Calculations on initially clean cubic TaN(100) after adsorption of 7.8 H atoms per nm² (0.77 nm² surface cell) with r2SCAN+rVV10 (remark: a rebuilt layer, which a real surface needn't reach; r2SCAN+rVV10's magnetism here may be an artefact; the starting surface has a lower form) yield a mean Bader charge of lifted surface N bonded to 2 H from the added atoms, before modification of -1.78 e, a ⟨q_Bader⟩ after modification, lifted surface N bonded to 2 added H of -1.35 e, an average length on the unmodified surface of the back bonds to Ta that stay intact, for surface N later lifted and bonded to 2 added H of 2.277 angstrom and an average length of the intact N–Ta back bonds after surface modification (lifted surface N bonded to 2 added H) of 2.171 angstrom.